r2SCAN ΔSCF predicts that a Ga atom (with a share of the trapped electrons; neighbours O at 1.93, 1.94 and 2.00 Å; nearest metal In at 2.63 Å; 1.86 Å from the defect) at an O vacancy (charge 0; the missing O was bonded to 1 In and 2 Ga; nearest metals Ga at 1.9 Å, In at 2.2 Å, Ga at 3.0 Å, In at 3.0 Å and Zn at 3.5 Å) in amorphous InGaZnO4 (remark: not checked against measurements; a learned potential made the glass; includes a lasting rearrangement of the glass) has a core-level Ga 2p binding-energy shift (relative to its element's mean in the defect-free film) of -0.15 eV.
r2SCAN+rVV10 gives the band of the rock of NH2 bonded to Si (the higher in wavenumber of 2 such; 4 modes per cell) at the reacting site after the step N-H* + MoCl5 → N-MoCl4* + HCl on β-Si3N4(0001) with 6.0 NH2 and 6.0 NH per nm² (1.5 nm² cell) (remark: such values missed their lab check in r2SCAN+rVV10; the product may have lower forms) a harmonic wavenumber of the band's lowest mode of 840 cm-1 and a harmonic wavenumber of the band's highest mode of 910 cm-1.
r2SCAN meta-GGA predicts that an As dangling bond (backed by one Al, one Ga and one In) with added F near the interface of Al2O3 on As-terminated In0.5Ga0.5As(001) (within In0.5Ga0.5As at 0.8 Å from interface 2, formed by Al2O3 and the lower In0.5Ga0.5As(001) surface terminated by arsenic) (remark: one site in one model; the site was built around H, so may be tight; a lower structure may be missing; the passivant doesn't stay bonded at the defect; the defect moves or rebonds away from this site; not checked against measurements) has a binding energy (positive if bound) relative to interstitial F 8.6 Å into the In0.5Ga0.5As (Fermi level at the CBM of In0.5Ga0.5As) of 1.42 eV.
rev-vdW-DF2 predicts that CH3NCH adsorbate on Al-terminated γ-TiAl (110) has a net Bader charge on the adsorbate of -1.95 e, a work function change on adsorption (one adsorbate per 1.37 nm²) of -0.31 eV and a highest harmonic wavenumber of the adsorbate of 2964 cm-1.